Relaxed structures from a DFT study of Sn on Mo's site beside an adatom of H in free-standing monolayer 2H-MoS2

They can include metastable forms and reference structures, such as a clean host or a free molecule. Learned potentials proposed many of the starting structures, and made any amorphous part.

A slab (HMo35S72Sn, charge -1), relaxed in HSE06:
109
Lattice="18.902 0 0 -9.451 16.3696 0 0 0 19" pbc="T T F"
S -0.057 2.108 7.269
S -7.652 15.265 7.268
S 3.19 1.841 7.402
S 6.331 1.816 7.446
S -1.619 4.644 7.441
S 1.592 4.644 7.411
S 4.739 4.574 7.446
S -6.239 12.645 7.441
S -4.632 15.426 7.411
S 9.458 1.815 7.48
S 12.581 1.81 7.503
S 15.694 1.809 7.508
S 11.023 4.546 7.491
S 7.883 4.551 7.473
S 14.159 4.559 7.493
S -3.158 7.303 7.48
S -0.003 7.315 7.467
S 3.154 7.31 7.465
S 6.301 7.283 7.48
S 9.448 7.273 7.491
S 12.599 7.274 7.493
S -4.705 9.982 7.48
S -1.566 10.009 7.48
S 1.576 10.017 7.484
S 4.713 10.004 7.492
S 7.858 9.99 7.503
S 11.028 9.982 7.493
S -3.117 12.709 7.467
S 0.013 12.726 7.484
S 3.149 12.731 7.51
S 6.274 12.71 7.516
S 9.413 12.687 7.508
S -1.543 15.445 7.465
S 1.57 15.449 7.492
S 4.693 15.447 7.516
S 7.835 15.436 7.66
Sn 0.307 0.175 8.696
Mo 1.625 2.833 8.924
Mo -6.184 16.36 8.924
Mo 4.741 2.737 8.969
Mo 7.877 2.727 9.014
Mo 11.012 2.728 9.04
Mo 14.148 2.742 9.044
Mo 17.246 2.841 8.972
Mo -3.16 5.501 9.029
Mo -0.001 5.492 8.995
Mo 3.153 5.488 8.995
Mo 6.3 5.458 9.014
Mo 9.446 5.453 9.033
Mo 12.591 5.462 9.04
Mo -4.722 8.187 9.039
Mo -1.576 8.2 9.03
Mo 1.575 8.199 9.024
Mo 4.719 8.185 9.031
Mo 7.869 8.172 9.04
Mo 11.026 8.173 9.04
Mo -6.267 10.882 9.029
Mo -3.137 10.904 9.03
Mo 0.002 10.914 9.036
Mo 3.14 10.906 9.048
Mo 9.449 10.881 9.045
Mo 11.084 13.515 8.971
Mo -4.695 13.622 8.995
Mo -1.562 13.634 9.024
Mo 1.564 13.636 9.048
Mo -3.121 16.355 8.995
Mo -0.003 16.364 9.031
Mo 15.625 0.016 9.104
Mo 6.27 10.888 9.057
Mo 7.827 13.523 9.105
Mo 4.704 13.629 9.074
Mo 3.114 16.355 9.057
S 3.148 1.817 10.469
S 6.29 1.816 10.538
S -0.028 1.893 10.452
S 4.718 4.538 10.538
S 1.584 4.566 10.532
S -7.824 15.398 10.452
S -4.704 15.457 10.532
S 9.433 1.818 10.577
S 12.576 1.824 10.594
S 15.743 1.878 10.573
S 7.863 4.54 10.567
S 11.015 4.548 10.585
S -1.579 4.596 10.56
S 14.169 4.569 10.584
S -3.147 7.295 10.588
S 0.003 7.283 10.566
S 3.145 7.274 10.569
S 6.291 7.26 10.577
S 9.446 7.265 10.585
S 12.6 7.275 10.589
S -4.707 9.997 10.588
S -1.57 10.006 10.585
S 1.566 9.998 10.589
S 4.703 9.977 10.598
S 7.868 9.978 10.594
S 11.042 9.986 10.584
S -6.26 12.704 10.56
S -3.142 12.731 10.566
S -0.009 12.726 10.589
S 3.124 12.716 10.605
S 6.25 12.664 10.639
S 9.498 12.695 10.573
S 4.642 15.449 10.639
S -1.579 15.456 10.569
S 1.541 15.453 10.598
S 7.776 15.402 10.676
H 7.049 14.983 11.732

A slab (HMo35S72Sn, charge -1), relaxed in HSE06:
109
Lattice="18.902 0 0 -9.451 16.3696 0 0 0 19" pbc="T T F"
S 0.06 2.121 7.699
S 7.644 15.257 7.699
S 15.71 1.843 7.843
S 9.44 1.815 7.931
S 12.568 1.816 7.892
S 7.877 4.547 7.944
S -1.592 4.647 7.858
S 1.622 4.642 7.895
S 4.741 4.558 7.949
S 11.017 4.552 7.922
S 14.162 4.578 7.892
S -3.154 7.313 7.916
S 0.004 7.316 7.92
S 3.158 7.303 7.936
S 6.302 7.275 7.948
S 9.452 7.275 7.944
S 12.599 7.287 7.931
S -4.715 10.009 7.949
S -1.578 10.02 7.941
S 1.565 10.01 7.936
S 4.706 9.983 7.936
S 7.874 9.984 7.949
S 6.242 12.644 7.895
S -0.016 12.726 7.941
S 3.117 12.708 7.921
S -1.575 15.448 7.949
S 1.541 15.444 7.916
S 4.631 15.425 7.858
S 3.21 1.798 7.971
S 6.318 1.81 7.959
S 11.042 9.993 7.959
S -6.279 12.72 7.986
S -3.157 12.735 7.975
S 9.499 12.69 7.971
S -4.705 15.447 7.986
S -7.818 15.427 8.112
Sn 18.609 0.169 9.085
Mo 14.16 2.738 9.413
Mo -1.626 2.829 9.364
Mo 1.656 2.835 9.423
Mo -3.153 5.488 9.443
Mo 0.001 5.49 9.446
Mo 7.824 13.517 9.423
Mo 4.697 13.624 9.446
Mo 3.122 16.357 9.443
Mo 6.188 16.363 9.364
Mo 4.753 2.743 9.504
Mo 7.888 2.729 9.493
Mo 11.023 2.727 9.462
Mo 3.16 5.5 9.484
Mo 6.309 5.462 9.495
Mo 9.455 5.454 9.484
Mo 12.601 5.459 9.462
Mo -4.72 8.185 9.483
Mo -1.576 8.199 9.477
Mo 1.575 8.2 9.485
Mo 4.721 8.187 9.495
Mo 7.875 8.174 9.495
Mo 11.031 8.173 9.493
Mo -6.272 10.889 9.515
Mo -3.142 10.907 9.506
Mo -0.002 10.914 9.492
Mo 3.137 10.905 9.485
Mo 6.268 10.883 9.484
Mo 9.452 10.882 9.504
Mo -4.709 13.632 9.545
Mo -1.566 13.637 9.506
Mo 1.562 13.635 9.477
Mo -3.116 16.357 9.515
Mo 0.002 16.365 9.483
Mo 3.267 0.021 9.582
Mo 11.066 13.53 9.582
S 15.753 1.818 10.911
S 0.022 1.88 10.887
S 7.834 15.41 10.886
S 9.47 1.82 11.028
S 12.614 1.818 10.985
S 3.159 1.883 11.037
S 7.887 4.549 11.038
S 11.039 4.54 11.017
S 14.184 4.537 10.985
S -1.585 4.559 10.977
S 1.576 4.591 11.012
S 4.732 4.571 11.041
S -3.146 7.271 11.02
S -0.005 7.28 11.019
S 3.145 7.294 11.044
S 6.301 7.275 11.044
S 9.455 7.264 11.038
S 12.61 7.258 11.028
S -1.566 9.996 11.044
S 1.571 10.006 11.04
S 4.707 9.998 11.044
S 7.858 9.985 11.041
S 0.011 12.728 11.045
S 3.144 12.734 11.019
S 6.263 12.709 11.012
S 9.399 12.692 11.038
S 1.582 15.458 11.02
S 4.71 15.462 10.977
S 6.328 1.827 11.05
S -4.704 9.975 11.054
S 11.033 9.976 11.05
S -6.249 12.652 11.108
S -3.123 12.716 11.068
S -4.63 15.456 11.108
S -1.54 15.456 11.054
S -7.602 15.302 11.3
H -8.775 15.981 11.301

A slab (HMo35S72Sn, charge -2, net moment 1 μB), relaxed in r2SCAN+rVV10:
109
Lattice="19.0338 0 0 -9.5169 16.4837 0 0 0 19" pbc="T T F"
S -0.032 2.07 7.336
S -7.738 15.42 7.336
S 1.595 4.661 7.446
S -4.682 15.533 7.446
S 3.188 1.84 7.453
S 6.361 1.825 7.474
S 9.52 1.827 7.495
S 12.676 1.821 7.508
S 15.832 1.823 7.513
S 4.761 4.595 7.474
S 7.933 4.579 7.49
S 11.101 4.576 7.501
S 14.267 4.588 7.504
S -1.614 4.658 7.467
S -3.177 7.349 7.494
S 6.343 7.329 7.495
S 9.514 7.324 7.501
S 12.688 7.324 7.504
S -0.004 7.364 7.484
S 3.171 7.354 7.482
S -4.74 10.057 7.494
S -1.579 10.077 7.494
S 1.583 10.082 7.495
S 4.741 10.068 7.497
S 7.915 10.066 7.508
S 11.107 10.061 7.504
S -6.289 12.756 7.467
S -3.141 12.797 7.484
S 0.007 12.812 7.495
S 3.158 12.811 7.508
S 6.306 12.791 7.502
S 9.496 12.798 7.513
S 4.713 15.548 7.501
S 7.771 15.476 7.486
S -1.562 15.552 7.482
S 1.574 15.554 7.498
Sn 0.134 0.075 8.781
Mo 7.929 2.744 9.04
Mo -1.644 2.847 9.012
Mo 1.623 2.846 8.985
Mo 4.765 2.75 9.013
Mo -0.002 5.533 9.03
Mo 3.169 5.528 9.028
Mo 6.342 5.493 9.04
Mo 1.586 8.257 9.048
Mo -7.872 13.634 9.013
Mo -4.725 13.715 9.03
Mo -1.572 13.727 9.048
Mo -6.239 16.465 8.986
Mo -3.144 16.463 9.028
Mo 11.095 2.745 9.056
Mo 14.258 2.754 9.057
Mo -3.176 5.534 9.051
Mo 9.512 5.491 9.052
Mo 12.683 5.495 9.057
Mo -4.754 8.244 9.058
Mo 4.75 8.243 9.051
Mo 7.925 8.234 9.056
Mo 11.102 8.235 9.057
Mo -1.589 8.257 9.052
Mo -6.311 10.965 9.051
Mo -3.16 10.978 9.052
Mo 0 10.988 9.056
Mo 3.16 10.978 9.061
Mo 6.308 10.968 9.065
Mo 9.515 10.969 9.057
Mo 7.868 13.638 9.083
Mo 1.572 13.73 9.061
Mo 4.731 13.72 9.072
Mo -0.003 16.475 9.051
Mo 3.137 16.461 9.065
Mo 6.228 16.476 9.083
S 3.162 1.825 10.531
S -0.007 1.937 10.541
S -7.84 15.507 10.543
S 6.335 1.824 10.579
S 9.504 1.829 10.604
S 12.674 1.829 10.611
S 15.861 1.857 10.592
S -1.588 4.624 10.599
S 1.591 4.611 10.583
S 4.748 4.573 10.579
S 7.921 4.572 10.599
S 11.096 4.577 10.61
S 14.274 4.59 10.607
S -3.17 7.343 10.616
S 0.001 7.342 10.603
S 3.167 7.331 10.603
S 6.337 7.315 10.604
S 9.512 7.319 10.61
S 12.687 7.324 10.613
S -4.742 10.066 10.616
S -1.582 10.075 10.614
S 1.578 10.07 10.615
S 4.736 10.052 10.62
S 7.921 10.06 10.611
S 11.113 10.065 10.607
S -6.306 12.796 10.599
S -3.157 12.812 10.603
S -0.006 12.814 10.615
S 3.144 12.804 10.624
S 6.295 12.768 10.641
S 9.539 12.806 10.593
S -4.727 15.554 10.583
S -1.584 15.559 10.603
S 1.558 15.558 10.62
S 4.688 15.55 10.642
S 7.836 15.513 10.699
H 6.997 15.027 11.664

A slab (HMo35S72Sn, charge -2, net moment 1 μB), relaxed in r2SCAN+rVV10:
109
Lattice="19.0338 0 0 -9.5169 16.4837 0 0 0 19" pbc="T T F"
S 0.042 2.098 7.669
S 7.721 15.398 7.669
S 12.671 1.824 7.842
S 15.843 1.842 7.808
S 14.273 4.599 7.842
S -1.594 4.665 7.812
S 1.621 4.658 7.841
S 6.294 12.751 7.841
S 4.68 15.531 7.812
S 3.213 1.815 7.898
S 6.36 1.821 7.889
S 9.514 1.827 7.87
S 4.77 4.587 7.883
S 7.934 4.576 7.878
S 11.101 4.58 7.862
S 3.179 7.349 7.873
S 6.348 7.324 7.883
S 9.521 7.324 7.878
S 12.692 7.331 7.87
S -3.17 7.357 7.858
S 0.005 7.366 7.861
S -4.743 10.074 7.881
S -1.585 10.086 7.878
S 1.579 10.077 7.875
S 4.742 10.056 7.873
S 7.929 10.06 7.883
S 11.119 10.065 7.889
S -6.314 12.801 7.901
S -3.169 12.819 7.902
S -0.01 12.813 7.878
S 3.141 12.796 7.861
S 9.552 12.794 7.898
S -7.794 15.489 7.911
S -4.726 15.552 7.901
S -1.579 15.554 7.881
S 1.56 15.551 7.858
Sn 18.863 0.099 9.074
Mo -1.62 2.841 9.339
Mo 6.246 16.466 9.339
Mo 7.942 2.747 9.434
Mo 11.108 2.745 9.412
Mo 1.65 2.841 9.38
Mo 4.783 2.757 9.44
Mo 14.268 2.752 9.377
Mo -3.167 5.526 9.398
Mo 0.003 5.527 9.401
Mo 3.179 5.533 9.429
Mo 6.353 5.495 9.435
Mo 9.524 5.491 9.428
Mo 12.693 5.491 9.412
Mo -4.748 8.243 9.428
Mo 4.755 8.244 9.437
Mo 7.935 8.234 9.435
Mo 11.109 8.233 9.434
Mo -1.586 8.256 9.425
Mo 1.591 8.256 9.431
Mo -3.162 10.98 9.447
Mo 0 10.989 9.437
Mo 3.162 10.978 9.431
Mo 6.315 10.964 9.429
Mo 9.52 10.963 9.44
Mo 7.881 13.634 9.38
Mo -1.573 13.732 9.447
Mo 1.574 13.729 9.425
Mo 4.732 13.717 9.401
Mo 0.004 16.475 9.428
Mo 3.147 16.463 9.398
Mo 3.279 0.005 9.491
Mo -6.313 10.967 9.45
Mo 11.152 13.642 9.491
Mo -4.741 13.726 9.472
Mo -3.137 16.467 9.45
S 12.704 1.825 10.947
S 15.875 1.824 10.889
S 0.011 1.917 10.893
S -1.589 4.599 10.947
S 14.289 4.57 10.947
S 7.863 15.516 10.893
S 4.74 15.561 10.947
S 6.366 1.835 10.994
S 9.535 1.831 10.979
S 3.178 1.872 10.981
S 1.587 4.617 10.97
S 4.764 4.594 10.988
S 7.942 4.578 10.987
S 11.117 4.571 10.972
S -3.165 7.326 10.978
S 0 7.337 10.978
S 3.171 7.341 10.995
S 6.349 7.324 10.991
S 9.523 7.317 10.987
S 12.699 7.311 10.979
S -4.738 10.049 11.002
S -1.577 10.068 10.996
S 1.584 10.075 10.993
S 4.745 10.067 10.995
S 7.92 10.061 10.988
S 11.111 10.053 10.994
S -6.297 12.753 11.038
S -3.145 12.805 11.013
S 0.009 12.815 10.996
S 3.162 12.816 10.978
S 6.312 12.801 10.97
S 9.485 12.796 10.981
S -4.676 15.561 11.038
S -1.555 15.562 11.002
S 1.59 15.562 10.978
S -7.684 15.426 11.218
H -8.863 16.107 11.331

A slab (HMo35S72Sn, charge -2, net moment 1 μB), relaxed in r2SCAN+rVV10:
109
Lattice="19.0338 0 0 -9.5169 16.4837 0 0 0 19" pbc="T T F"
S 0.072 2.135 7.683
S 7.704 15.354 7.684
S 15.825 1.852 7.824
S -1.597 4.678 7.845
S 4.668 15.527 7.845
S 9.51 1.825 7.922
S 12.662 1.828 7.88
S 4.778 4.584 7.939
S 7.936 4.576 7.936
S 11.097 4.582 7.913
S 14.265 4.604 7.88
S 1.637 4.675 7.884
S 6.35 7.323 7.937
S 9.522 7.323 7.936
S 12.691 7.336 7.922
S -3.174 7.362 7.907
S 0.008 7.367 7.908
S 3.186 7.352 7.926
S 4.743 10.049 7.926
S -4.746 10.078 7.942
S -1.586 10.089 7.932
S 1.579 10.078 7.926
S 7.936 10.053 7.94
S 6.287 12.728 7.884
S -0.014 12.813 7.932
S 3.141 12.794 7.908
S -1.583 15.555 7.942
S 1.555 15.551 7.907
S 3.236 1.806 7.959
S 6.363 1.82 7.953
S 11.122 10.064 7.953
S -6.318 12.811 7.983
S -3.176 12.822 7.968
S 9.571 12.778 7.96
S -4.737 15.55 7.982
S -7.889 15.544 8.141
Sn 18.711 0.187 9.081
Mo -1.635 2.846 9.355
Mo 14.267 2.752 9.406
Mo 1.681 2.856 9.419
Mo -3.171 5.52 9.437
Mo 0.006 5.531 9.44
Mo 7.884 13.6 9.42
Mo 4.73 13.713 9.44
Mo 3.152 16.47 9.437
Mo 6.235 16.477 9.355
Mo 7.948 2.745 9.491
Mo 11.105 2.743 9.458
Mo 4.785 2.758 9.502
Mo 3.185 5.535 9.48
Mo 6.356 5.499 9.492
Mo 9.525 5.49 9.482
Mo 12.694 5.495 9.458
Mo -4.751 8.239 9.481
Mo 4.76 8.241 9.491
Mo 7.932 8.229 9.492
Mo 11.114 8.228 9.492
Mo -1.58 8.252 9.473
Mo 1.588 8.254 9.48
Mo -6.314 10.967 9.516
Mo -3.16 10.984 9.505
Mo 0.001 10.988 9.489
Mo 3.163 10.981 9.48
Mo 6.316 10.958 9.481
Mo 9.521 10.961 9.503
Mo -4.734 13.723 9.547
Mo -1.576 13.729 9.505
Mo 1.58 13.726 9.473
Mo -3.138 16.469 9.516
Mo 0.006 16.479 9.48
Mo 3.297 0.026 9.587
Mo 11.142 13.615 9.588
S 15.871 1.826 10.913
S 0.035 1.896 10.886
S 7.893 15.505 10.886
S 9.541 1.829 11.032
S 12.71 1.828 10.986
S 3.184 1.895 11.049
S -1.588 4.589 10.977
S 1.589 4.626 11.014
S 4.769 4.6 11.044
S 7.947 4.579 11.042
S 11.121 4.569 11.019
S 14.288 4.563 10.986
S -3.164 7.317 11.021
S 0 7.329 11.021
S 3.172 7.344 11.045
S 6.348 7.324 11.048
S 9.525 7.312 11.042
S 12.703 7.306 11.032
S -1.572 10.063 11.047
S 1.585 10.074 11.041
S 4.743 10.064 11.046
S 7.917 10.054 11.045
S 0.016 12.814 11.047
S 3.169 12.82 11.021
S 6.305 12.794 11.015
S 9.468 12.778 11.049
S 1.598 15.565 11.021
S 4.749 15.565 10.977
S 6.373 1.839 11.055
S -4.733 10.04 11.058
S 11.111 10.045 11.056
S -6.286 12.739 11.117
S -3.139 12.801 11.075
S -4.658 15.559 11.117
S -1.545 15.563 11.058
S -7.653 15.408 11.317
H -8.829 16.086 11.28

A slab (HMo35S72Sn, charge +2, net moment 1 μB), relaxed in HSE06:
109
Lattice="18.902 0 0 -9.451 16.3696 0 0 0 19" pbc="T T F"
S -7.585 15.335 7.217
S 7.588 15.337 7.221
S 9.452 7.266 7.443
S -4.699 9.977 7.438
S 4.699 9.977 7.437
S 7.862 9.97 7.411
S 11.039 9.971 7.412
S -6.21 12.649 7.37
S 6.21 12.65 7.371
S -3.109 12.713 7.434
S 0 12.724 7.449
S 3.109 12.713 7.434
S 9.453 12.687 7.362
S -4.609 15.449 7.396
S 4.611 15.45 7.399
S -1.547 15.463 7.447
S 1.547 15.463 7.448
S 6.323 1.842 7.456
S 9.452 1.83 7.457
S 12.579 1.841 7.456
S 3.165 1.873 7.481
S 15.739 1.875 7.482
S -1.585 4.599 7.495
S 1.588 4.603 7.492
S 4.737 4.571 7.473
S 7.88 4.556 7.46
S 11.023 4.556 7.46
S 14.166 4.569 7.474
S -3.149 7.284 7.472
S 0 7.282 7.49
S 3.15 7.285 7.471
S 6.298 7.27 7.45
S 12.605 7.27 7.45
S -1.565 9.994 7.458
S 1.565 9.995 7.458
S 0.005 1.958 7.594
Sn 9.455 16.104 8.577
Mo 9.45 10.893 8.938
Mo -7.783 13.539 8.88
Mo 7.783 13.542 8.882
Mo -6.157 16.355 8.931
Mo 6.162 16.356 8.932
Mo 6.337 0.003 8.994
Mo 9.451 0.008 9.007
Mo 12.565 0.004 8.995
Mo 7.888 2.738 9.01
Mo 11.015 2.738 9.011
Mo 14.143 2.749 9.018
Mo 4.76 2.751 9.017
Mo -3.168 5.488 9.038
Mo 3.169 5.49 9.038
Mo 6.312 5.471 9.015
Mo 9.451 5.464 9.006
Mo 12.591 5.47 9.015
Mo -1.579 8.197 9.027
Mo 1.579 8.198 9.027
Mo 4.731 8.188 9.007
Mo 7.876 8.183 8.987
Mo 11.028 8.182 8.987
Mo 14.172 8.187 9.008
Mo -6.283 10.891 8.966
Mo -3.141 10.906 8.996
Mo 0 10.914 9.01
Mo 3.141 10.907 8.996
Mo 6.284 10.89 8.966
Mo -4.695 13.628 8.959
Mo -1.562 13.641 8.998
Mo 1.563 13.64 8.998
Mo 4.694 13.627 8.96
Mo -1.647 2.86 9.094
Mo 1.648 2.867 9.091
Mo 0.001 5.485 9.059
S 9.454 12.745 10.428
S -7.809 15.447 10.383
S 7.813 15.443 10.381
S 3.205 1.792 10.545
S 15.698 1.795 10.549
S 9.451 7.288 10.545
S -4.729 10.009 10.544
S 4.729 10.009 10.544
S 7.885 10.011 10.515
S 11.016 10.012 10.514
S -6.281 12.712 10.503
S -3.145 12.73 10.535
S 3.144 12.729 10.536
S 6.281 12.71 10.503
S -4.678 15.438 10.529
S 4.678 15.438 10.528
S 6.327 1.822 10.559
S 9.451 1.825 10.563
S 12.574 1.821 10.561
S -1.615 4.643 10.63
S 1.617 4.645 10.631
S 4.758 4.564 10.576
S 7.887 4.558 10.562
S 11.015 4.558 10.562
S 14.145 4.563 10.576
S -3.169 7.31 10.578
S 0 7.316 10.588
S 3.171 7.311 10.578
S 6.316 7.291 10.557
S 12.587 7.291 10.558
S -1.578 10.019 10.565
S 1.578 10.02 10.565
S 0 12.735 10.556
S -1.562 15.458 10.555
S 1.562 15.458 10.555
S 0.003 1.966 10.667
H 0.001 2.724 11.783

A slab (HMo35S72Sn, charge +2, net moment 1 μB), relaxed in rev-vdW-DF2:
109
Lattice="19.0201 0 0 -9.5101 16.4719 0 0 0 19" pbc="T T F"
S -7.575 15.434 7.19
S 7.579 15.436 7.212
S 7.909 10.03 7.436
S 11.107 10.032 7.439
S -6.253 12.731 7.396
S 6.25 12.731 7.399
S 9.511 12.756 7.363
S -4.619 15.543 7.421
S 4.62 15.543 7.432
S 9.512 1.839 7.493
S 12.656 1.85 7.489
S 3.181 1.891 7.502
S 6.367 1.852 7.487
S 15.849 1.889 7.511
S -1.59 4.616 7.529
S 1.599 4.631 7.518
S 4.769 4.597 7.504
S 7.931 4.584 7.493
S 11.092 4.583 7.496
S 14.253 4.587 7.509
S -3.17 7.32 7.506
S 0 7.321 7.523
S 3.17 7.328 7.502
S 6.338 7.315 7.481
S 9.511 7.31 7.475
S 12.683 7.312 7.482
S -4.731 10.036 7.47
S 4.728 10.038 7.467
S -1.577 10.05 7.492
S 1.573 10.052 7.491
S -3.126 12.788 7.464
S -0.001 12.798 7.484
S 3.123 12.788 7.463
S -1.553 15.556 7.482
S 1.553 15.557 7.484
S 0.013 2 7.581
Sn 9.525 16.181 8.502
Mo -7.864 13.636 8.9
Mo 7.856 13.642 8.91
Mo 6.381 0.003 9.047
Mo 7.926 8.236 9.038
Mo 11.096 8.234 9.039
Mo -6.329 10.962 9.014
Mo -3.163 10.972 9.049
Mo 3.161 10.973 9.048
Mo 6.327 10.958 9.013
Mo 9.505 10.966 8.979
Mo -4.723 13.715 9.004
Mo 4.717 13.709 9.007
Mo -6.193 16.458 8.966
Mo 6.2 16.451 8.977
Mo 9.509 0.006 9.064
Mo 12.637 0.006 9.051
Mo 4.788 2.762 9.065
Mo 7.938 2.756 9.065
Mo 11.086 2.754 9.067
Mo 14.234 2.752 9.072
Mo 1.66 2.877 9.132
Mo 17.365 2.859 9.144
Mo 0.004 5.509 9.109
Mo 3.189 5.519 9.087
Mo 6.353 5.505 9.067
Mo 9.51 5.498 9.061
Mo 12.671 5.503 9.07
Mo 15.834 5.509 9.09
Mo -1.59 8.241 9.08
Mo 1.59 8.243 9.079
Mo 4.761 8.237 9.059
Mo 14.257 8.233 9.061
Mo -0.002 10.976 9.064
Mo -1.573 13.723 9.052
Mo 1.572 13.721 9.054
S -7.874 15.583 10.402
S 7.867 15.563 10.398
S 9.515 12.838 10.488
S 3.216 1.802 10.609
S 6.365 1.832 10.632
S 9.509 1.836 10.64
S 12.653 1.83 10.64
S 15.812 1.804 10.625
S 4.786 4.586 10.645
S 7.935 4.587 10.637
S 11.085 4.587 10.638
S 14.236 4.581 10.649
S -3.19 7.346 10.65
S 6.356 7.338 10.629
S 9.51 7.336 10.618
S 12.663 7.336 10.633
S 3.191 7.351 10.649
S -4.766 10.074 10.614
S -1.591 10.076 10.639
S 1.589 10.077 10.638
S 4.763 10.074 10.614
S 7.935 10.08 10.584
S 11.08 10.082 10.582
S -6.344 12.811 10.552
S -3.171 12.808 10.607
S -0.002 12.808 10.631
S 3.165 12.804 10.61
S 6.336 12.799 10.556
S -4.709 15.535 10.593
S 4.702 15.531 10.596
S -1.574 15.551 10.632
S 1.57 15.55 10.633
S 0.012 1.951 10.738
S -1.619 4.657 10.696
S 1.629 4.663 10.699
S 0.001 7.352 10.66
H 0.005 2.796 11.81

A slab (HMo35S72Sn, charge +1), relaxed in rev-vdW-DF2:
109
Lattice="19.0201 0 0 -9.5101 16.4719 0 0 0 19" pbc="T T F"
S -0.075 2.172 7.203
S -7.667 15.32 7.203
S 6.378 1.833 7.424
S 3.226 1.863 7.353
S 4.776 4.608 7.423
S -1.637 4.692 7.42
S 1.607 4.678 7.387
S -6.265 12.709 7.42
S -4.655 15.525 7.387
S 9.519 1.829 7.466
S 12.662 1.828 7.492
S 15.803 1.805 7.502
S 7.935 4.581 7.458
S 11.088 4.574 7.479
S 14.239 4.583 7.476
S -3.185 7.347 7.47
S 6.344 7.329 7.466
S 9.506 7.316 7.479
S 12.673 7.317 7.479
S -0.002 7.367 7.451
S 3.178 7.356 7.451
S -4.74 10.04 7.47
S 11.089 10.04 7.476
S -1.576 10.071 7.469
S 1.59 10.081 7.475
S 4.749 10.066 7.487
S 7.914 10.051 7.492
S -3.131 12.786 7.451
S 0.015 12.808 7.475
S 3.167 12.81 7.506
S 6.303 12.784 7.509
S 9.465 12.783 7.502
S -1.551 15.546 7.451
S 4.713 15.539 7.509
S 1.582 15.552 7.487
S 7.835 15.505 7.633
Sn 0.327 0.189 8.584
Mo 3.271 0.003 8.9
Mo 1.638 2.832 8.9
Mo 9.505 0.002 9.042
Mo 7.928 2.747 9.021
Mo 4.775 2.757 8.965
Mo -1.639 2.877 8.969
Mo -0.003 5.527 8.995
Mo 3.178 5.515 8.997
Mo 6.342 5.492 9.02
Mo 9.504 5.487 9.043
Mo 15.828 5.525 9.037
Mo -1.587 8.249 9.038
Mo 1.588 8.247 9.032
Mo 4.754 8.231 9.042
Mo 14.261 8.233 9.049
Mo 12.699 10.945 9.037
Mo -3.16 10.973 9.038
Mo 0.002 10.982 9.047
Mo -7.838 13.614 8.969
Mo -4.725 13.706 8.995
Mo -1.574 13.723 9.032
Mo -3.145 16.467 8.997
Mo 11.081 2.746 9.051
Mo 14.238 2.762 9.056
Mo 12.668 5.495 9.051
Mo 7.919 8.223 9.051
Mo 11.093 8.223 9.051
Mo 9.511 10.949 9.056
Mo 3.164 10.973 9.062
Mo 6.322 10.955 9.073
Mo 7.846 13.605 9.128
Mo 1.575 13.725 9.062
Mo 4.734 13.714 9.095
Mo 3.138 16.47 9.074
Mo 6.195 16.464 9.128
S -0.043 1.898 10.44
S -7.888 15.486 10.44
S 3.164 1.826 10.482
S 1.594 4.575 10.542
S -4.751 15.565 10.542
S 6.325 1.832 10.564
S 9.488 1.834 10.61
S 12.656 1.847 10.631
S 15.853 1.881 10.604
S -1.587 4.634 10.585
S 4.749 4.562 10.564
S 7.912 4.568 10.599
S 11.08 4.577 10.619
S 14.252 4.595 10.62
S -3.171 7.336 10.617
S 0.005 7.325 10.594
S 3.166 7.31 10.597
S 6.332 7.3 10.61
S 9.504 7.307 10.619
S 12.675 7.318 10.623
S 4.736 10.033 10.632
S 7.928 10.037 10.631
S 11.105 10.045 10.62
S -4.742 10.058 10.617
S -1.583 10.067 10.615
S 1.576 10.057 10.621
S -6.291 12.78 10.585
S -3.164 12.814 10.594
S -0.013 12.809 10.621
S 3.138 12.793 10.643
S 9.555 12.788 10.604
S -1.597 15.559 10.597
S 1.547 15.557 10.632
S 6.279 12.733 10.686
S 4.656 15.543 10.686
S 7.819 15.495 10.721
H 7.094 15.077 11.797
